Computed values

Task: estimate the DFT (r2SCAN) result for monoclinic Li2NbO2N in C2/c.
Answer: electron effective mass at 2° from [101] 0.20 mₑ, electron effective mass along [010] 0.65 mₑ and effective electron mass m*e (∥ [10−1]) 2.6 mₑ

Q: What does DFT (r2SCAN) give for Na2S in P63/mmc?
A: The electron effective mass in the ab plane is 0.28 mₑ and the electron effective mass along c is 0.29 mₑ.

Q: What does r2SCAN+rVV10 give for tetragonal Cs2CuI2Br4 in I4/mmm?
A: The electron effective mass in the ab plane is 1.1 mₑ and the electron effective mass along c is 0.80 mₑ.

Q: What does r2SCAN+rVV10 give for Y4OsCl4 in C2/c?
A: The me* (8° from c*) is 1.5 mₑ, the effective electron mass at 8° to the a direction is 4.8 mₑ and the electron effective mass along [010] is 7.6 mₑ.

Q: What does r2SCAN+U give for AgMnRhCl6 in P-31c?
A: The electron effective mass in the ab plane is 4.0 mₑ and the electron effective mass along c is 1.6 mₑ.

Task: estimate the r2SCAN+rVV10 result for orthorhombic Ba2PbTe3 in Immm.
Answer: electron effective mass along [010] 0.075 mₑ, electron effective mass along the a axis 1.4 mₑ and electron effective mass along c 16 mₑ

Task: estimate the DFT (r2SCAN) result for orthorhombic PbCuScSe3 in Cmcm.
Answer: electron effective mass along the a axis 0.50 mₑ, electron effective mass along [010] 0.63 mₑ and electron effective mass along c 0.97 mₑ

Q: What does r2SCAN+rVV10 give for Tl6SI4 in P4/mnc?
A: The electron effective mass in the ab plane is 0.55 mₑ and the electron effective mass along c is 0.14 mₑ.

Task: estimate the DFT (r2SCAN) result for orthorhombic Ba3(Te2O5)(TeO3)Br2 in Pnma.
Answer: electron effective mass along [010] 3.0 mₑ and electron effective mass along the a axis 3.5 mₑ

Q: What does r2SCAN+rVV10 give for rhombohedral Ba2AuAs in R3m?
A: The electron effective mass in the ab plane is 0.43 mₑ and the electron effective mass along c is 0.55 mₑ.

Q: What does r2SCAN+rVV10 give for monoclinic Ag3SbSe2S2 in C2?
A: The me* (30° from c*) is 0.14 mₑ, the electron effective mass along [010] is 0.22 mₑ and the effective electron mass at 30° to the a direction is 0.28 mₑ.

Q: What does DFT (r2SCAN) give for monoclinic CsPd(SO4)2 in C2/m?
A: The electron effective mass along [010] is 0.81 mₑ and the electron effective mass along the a axis is 6.1 mₑ.

Task: estimate the r2SCAN+rVV10 result for monoclinic C12H6N18ORb2 in C2/c.
Answer: effective electron mass m*e (∥ [10−1]) 12 mₑ, electron effective mass at 5° from [101] 15 mₑ and electron effective mass along [010] 42 mₑ

Task: estimate the DFT (r2SCAN) result for orthorhombic CaGeS2 in Pmn2_1.
Answer: electron effective mass along c 0.22 mₑ, electron effective mass along the a axis 0.44 mₑ and electron effective mass along [010] 31 mₑ

Task: estimate the r2SCAN+rVV10 result for rhombohedral Rb3NpPu3S8 in R-3m.
Answer: electron effective mass in the ab plane 2.4 mₑ

Task: estimate the DFT (r2SCAN) result for orthorhombic Sr2GaSbS5 in Cmc2_1.
Answer: electron effective mass along the a axis 0.18 mₑ, electron effective mass along c 0.66 mₑ and electron effective mass along [010] 1.8 mₑ

Q: What does r2SCAN+rVV10 give for triclinic CuAu2F8 in P-1?
A: The electron effective mass at 13° from [10−1] is 1.7 mₑ, the electron effective mass at 10° from [1−11] is 5.0 mₑ and the electron effective mass at 19° from the b axis is 9.4 mₑ.

Task: estimate the DFT (r2SCAN) result for orthorhombic Ag2HgSiS4 in Pmn2_1.
Answer: electron effective mass along the a axis 0.19 mₑ, electron effective mass along c 0.22 mₑ and electron effective mass along [010] 0.27 mₑ

Task: estimate the r2SCAN+rVV10 result for Cs4CeAc3S8 in R-3m.
Answer: electron effective mass in the ab plane 1.4 mₑ and electron effective mass along c 1.4 mₑ

Task: estimate the r2SCAN+rVV10 result for BaCaBiH in P4/nmm.
Answer: electron effective mass in the ab plane 0.66 mₑ and electron effective mass along c 0.44 mₑ

Q: What does r2SCAN+U give for Ba3ZnU2O9 in P-3m1?
A: The electron effective mass in the ab plane is 3.9 mₑ and the electron effective mass along c is 11 mₑ.

Task: estimate the r2SCAN+U result for monoclinic CaLa2Cr2Ti2O12 in C2.
Answer: effective electron mass at 18° to the c direction 0.55 mₑ and effective mass of conduction electrons along a direction inclined 18° to the reciprocal lattice vector a* 0.61 mₑ

Q: What does DFT (r2SCAN) give for Gd4Si2O7S3 in I41/amd?
A: The electron effective mass in the ab plane is 48 mₑ.

Task: estimate the r2SCAN+rVV10 result for trigonal TlPbErCl6 in P-31c.
Answer: electron effective mass in the ab plane 1.2 mₑ and electron effective mass along c 3.1 mₑ